Calculated properties

We ran r2SCAN on SrUO4 (strontium uranium oxide) (R-3m) (temperature: 300) and found that its κ-weighted median phonon MFP (r2SCAN, BTE, 300 K) is 20.9 nm.

We ran r²SCAN+rVV10 on Sn3Se2S4 (C2/m) and found that its κ-weighted median phonon MFP (r2SCAN, BTE, 300 K) is 64.7 nm, its isotopically pure average lattice thermal conductivity at 300 K (r2SCAN, BTE) is 8.03 W m-1 K-1, its Γ_4ph/Γ_total of heat-carrying phonons at 300 K (r2SCAN, BTE) is 5 % and its κ_lat along the highest-conductivity axis (T = 300 K, r2SCAN+rVV10) is 11.1 W m-1 K-1.

When CsRbPd2Te4 (cesium rubidium palladium telluride) (P2/c) is calculated with r²SCAN+rVV10, the κ-weighted median phonon MFP (r2SCAN, BTE, 300 K) is 8.8 nm, the isotopically pure average lattice thermal conductivity at 300 K (r2SCAN, BTE) is 0.32 W m-1 K-1, the Γ_4ph/Γ_total of heat-carrying phonons at 300 K (r2SCAN, BTE) is 12 % and the max. principal κL (300 K, BTE, r2SCAN) is 0.43 W m-1 K-1.

When Tm(OH)2Cl (P21/m) is calculated with r²SCAN+rVV10, the κ-weighted median phonon MFP (r2SCAN, BTE, 300 K) is 27.1 nm, the isotopically pure average lattice thermal conductivity at 300 K (r2SCAN, BTE) is 5.62 W m-1 K-1, the Γ_4ph/Γ_total of heat-carrying phonons at 300 K (r2SCAN, BTE) is 9 %, the κ_lat along the highest-conductivity axis (T = 300 K, r2SCAN+rVV10) is 8.6 W m-1 K-1, the BTE-calculated LTC along the a axis at 300 K using r2SCAN is 5.20 W m-1 K-1 and the b-axis κl at T = 300 K obtained by solving the BTE with the r²SCAN functional is 8.60 W m-1 K-1.